GaN (gallium nitride), In–vacancy complex (InGa–VGa), net spin 3 μB at charge 0 and 2 μB at charge -1 by r²SCAN (remark: the spin is unsure; such values missed their lab check) → 0 K emission peak width (FWHM) for capture of a CBM electron by the 0 charge state 0.31 eV, emission bandwidth at 0 K for hole capture by a center of charge -1 0.32 eV
β-silicon nitride, Al–vacancy complex (AlSi–VN), on the N site with 3 Si neighbours at a mean 1.74 Å, net spin 1 μB at charge -1 and 0 μB at charge -2 by HSE06 (remark: the pair isn't bound at some charges; such values missed their lab check) → 0 K emission peak width (FWHM) for capture of a CBM electron by the -1 charge state 0.58 eV, emission bandwidth at 0 K for hole capture by a center of charge -2 0.58 eV
alpha-alumina [R-3c, #167], Te incorporated on the O sublattice (TeO), net spin 1 μB at charge +3 and 0 μB at charge +2, in a metastable form at charge +3 by r²SCAN (remark: one charge is never the lowest (negative U); such values missed their lab check) → 0 K emission peak width (FWHM) for capture of a CBM electron by the +3 charge state 0.68 eV
HfZrO4 (HZO) [Pc, #7], N incorporated on the O sublattice (NO), on the O site with 2 Hf + 1 Zr neighbours at a mean 2.11 Å, net spin 1 μB at charge 0 and 0 μB at charge -1, in a metastable form at charge -1 by HISS (remark: one charge is never the lowest (negative U); the host also self-traps holes; such values missed their lab check) → emission bandwidth at 0 K for hole capture by a center of charge -1 0.57 eV
2H-molybdenum disulfide [P63/mmc, #194], Ti incorporated on the Mo sublattice (TiMo), net spin 0 μB at charge 0 and 1 μB at charge -1 by r²SCAN (remark: such values missed their lab check) → 0 K emission peak width (FWHM) for capture of a CBM electron by the 0 charge state 0.03 eV, emission bandwidth at 0 K for hole capture by a center of charge -1 0.03 eV
monoclinic HfO2 [P21/c], vacancy of O next to a vacancy of O, on the O site with 3 Hf neighbours at a mean 2.08 Å and the O site with 3 Hf neighbours at a mean 2.08 Å, net spin 1 μB at charge +3 and 0 μB at charge +2 by HSE06 (remark: the pair isn't bound at some charges; the host also self-traps holes; such values missed their lab check) → emission bandwidth at 0 K for hole capture by a center of charge +2 0.43 eV
zircon-type hafnium silicate, Ge incorporated on the Hf sublattice (GeHf), net spin 0 μB at charge 0 and 1 μB at charge -1 by HISS (remark: one charge is never the lowest (negative U); such values missed their lab check) → 0 K emission peak width (FWHM) for capture of a CBM electron by the 0 charge state 0.71 eV, emission bandwidth at 0 K for hole capture by a center of charge -1 0.59 eV
AlN (aluminum nitride), Ga–vacancy complex (GaAl–VN), net spin 0 μB at charge +1 and 1 μB at charge 0 by DD-r2SCAN (remark: such values missed their lab check) → 0 K emission peak width (FWHM) for capture of a CBM electron by the +1 charge state 0.51 eV, emission bandwidth at 0 K for hole capture by a center of charge 0 0.52 eV
Si (silicon), C–Te complex (CSi–TeSi), net spin 1 μB at charge +1 and 0 μB at charge 0 by DD-r2SCAN (remark: such values missed their lab check) → 0 K emission peak width (FWHM) for capture of a CBM electron by the +1 charge state 0.15 eV, emission bandwidth at 0 K for hole capture by a center of charge 0 0.15 eV
C [Fd-3m], Be on C's site next to O on C's site, net spin 0 μB at charge 0 and 1 μB at charge -1 by HSE06 (remark: such values missed their lab check) → emission bandwidth at 0 K for hole capture by a center of charge -1 0.33 eV
4H-silicon carbide, Ge–S complex (GeSi–SC), on the hexagonal site of C and the hexagonal site of Si, net spin 1 μB at charge +1 and 0 μB at charge 0 by DD-r2SCAN (remark: the pair isn't bound at some charges; such values missed their lab check) → emission bandwidth at 0 K for hole capture by a center of charge 0 0.51 eV
wurtzite ZnO [P63mc], As on O's site, net spin 1 μB at charge +4 and 0 μB at charge +3 by HSE06 (remark: it has rearranged away from the named sites; one charge is never the lowest (negative U); the same atoms are lower as another defect; an unsure charge correction; such values missed their lab check) → 0 K emission peak width (FWHM) for capture of a CBM electron by the +4 charge state 0.42 eV
antiferrodistortive strontium titanate, Cr incorporated on the Ti sublattice (CrTi), net spin 0 μB at charge +2 and 1 μB at charge +1 by HISS (remark: the same atoms are lower as another defect; depends on the cell's size; may include a distortion of the host itself; such values missed their lab check) → 0 K emission peak width (FWHM) for capture of a CBM electron by the +2 charge state 0.58 eV
diamond-cubic Ge [Fd-3m], B on Ge's site next to N on Ge's site, net spin 0 μB at charge 0 and 1 μB at charge -1 by r²SCAN (remark: the pair isn't bound at some charges; such values missed their lab check) → emission bandwidth at 0 K for hole capture by a center of charge -1 0.08 eV
rutile germanium dioxide [P42/mnm, #136], Ag incorporated on the Ge sublattice (AgGe), net spin 1 μB at charge 0 and 2 μB at charge -1 by HISS (remark: such values missed their lab check) → 0 K emission peak width (FWHM) for capture of a CBM electron by the 0 charge state 0.69 eV, emission bandwidth at 0 K for hole capture by a center of charge -1 0.61 eV
GaAs (gallium arsenide), C–vacancy complex (CAs–VAs), net spin 0 μB at charge 0 and 1 μB at charge -1, in a metastable form at charge 0 by HSE06 (remark: one charge is never the lowest (negative U); such values missed their lab check) → emission bandwidth at 0 K for hole capture by a center of charge -1 0.13 eV
InGaZnO4 (IGZO) [P2/m, #10], Si–vacancy complex (SiGa–VGa), with its cations ordered, net spin 1 μB at charge -1 and 0 μB at charge -2, in a metastable form at charge -1 by r²SCAN (remark: one charge is never the lowest (negative U); such values missed their lab check) → 0 K emission peak width (FWHM) for capture of a CBM electron by the -1 charge state 0.38 eV
β-gallium oxide, Os incorporated on the Ga sublattice (OsGa), on the Ga site with 6 O neighbours at a mean 2.00 Å, net spin 2 μB at charge +1 and 1 μB at charge 0 by HSE06 (remark: the host also self-traps holes; such values missed their lab check) → emission bandwidth at 0 K for hole capture by a center of charge 0 0.53 eV
InP (indium phosphide), Sb incorporated on the In sublattice (SbIn), net spin 0 μB at charge +2 and 1 μB at charge +1 by HISS (remark: such values missed their lab check) → 0 K emission peak width (FWHM) for capture of a CBM electron by the +2 charge state 0.21 eV, emission bandwidth at 0 K for hole capture by a center of charge +1 0.21 eV
hexagonal La2O3 [P-3m1], interstitial O, net spin 1 μB at charge -1 and 0 μB at charge -2 by HISS (remark: one charge is never the lowest (negative U); such values missed their lab check) → 0 K emission peak width (FWHM) for capture of a CBM electron by the -1 charge state 0.52 eV
baddeleyite (zirconia), interstitial C atom (C(i)), net spin 1 μB at charge -1 and 0 μB at charge -2, in a metastable form at charge -2 by HSE06 (remark: one charge is never the lowest (negative U); the host also self-traps holes; such values missed their lab check) → emission bandwidth at 0 K for hole capture by a center of charge -2 0.57 eV
rutile tin dioxide, missing O atom (VO), net spin 1 μB at charge +1 and 0 μB at charge 0 by HISS (remark: such values missed their lab check) → emission bandwidth at 0 K for hole capture by a center of charge 0 0.49 eV
rutile TiO2 [P42/mnm], Pt on Ti's site, net spin 1 μB at charge +1 and 0 μB at charge 0 by DD-r2SCAN (remark: depends on the cell's size; such values missed their lab check) → 0 K emission peak width (FWHM) for capture of a CBM electron by the +1 charge state 0.49 eV
bixbyite indium oxide, Hg incorporated on the In sublattice (HgIn), on the In site with 6 O neighbours at a mean 2.19 Å, net spin 1 μB at charge 0 and 0 μB at charge -1 by DD-r2SCAN (remark: the host also self-traps holes; such values missed their lab check) → emission bandwidth at 0 K for hole capture by a center of charge -1 0.42 eV
zinc blende SiGe [F-43m, #216], P–vacancy complex (PSi–VGe), an ordered alloy, net spin 1 μB at charge 0 and 0 μB at charge -1 by DD-r2SCAN (remark: the same atoms are lower as another defect; a lower electronic state was found; such values missed their lab check) → 0 K emission peak width (FWHM) for capture of a CBM electron by the 0 charge state 0.07 eV, emission bandwidth at 0 K for hole capture by a center of charge -1 0.04 eV
GaP (gallium phosphide), Sb incorporated on the Ga sublattice (SbGa), net spin 0 μB at charge +2 and 1 μB at charge +1 by DD-r2SCAN (remark: such values missed their lab check) → 0 K emission peak width (FWHM) for capture of a CBM electron by the +2 charge state 0.20 eV, emission bandwidth at 0 K for hole capture by a center of charge +1 0.20 eV